r²SCAN molecular dynamics gives the recoil ejection of Cl from the surface of hydroxylated monoclinic HfO2(001), with 7.6 bridging OH per nm², then modified (added HCl: 5.7 per nm²) (kick along the outward normal to the Cl atom, which has no covalent bonds to the surface and is outermost, 1.06 nm² cell at 0 K, one trajectory after a recoil of 5.597 eV) a maximum restoring force on the Cl atom of 1.56 eV/Å, an upward shift of the chlorine atom where the force is largest of 0.94 Å, a polar ejection angle θ as the Cl clears the surface of 5 °, a lateral KE of the ejected Cl as it comes clear of 0.02 eV, a slab KE as Cl clears the surface of 0.14 eV and a maximum substrate atom displacement at the moment of Cl escape of 0.74 Å.
r²SCAN molecular dynamics gives the recoil ejection of Cl from the surface of monoclinic ZrO2 (-111) slab, initially bare and then modified by exchanging O for 2 Cl (0.8 per nm²) (1.33 nm² slab at 0 K, Cl launched at 6.208 eV along the outward normal from 0.16 Å below the top atom, 2 bonds to substrate Zr, single run) a maximum restoring force on the Cl atom of 2.05 eV/Å, an upward shift of the chlorine atom where the force is largest of 0.79 Å, a polar ejection angle θ as the Cl clears the surface of 11 °, a lateral KE of the ejected Cl as it comes clear of 0.07 eV, a slab KE as Cl clears the surface of 0.15 eV and a maximum substrate atom displacement at the moment of Cl escape of 0.28 Å.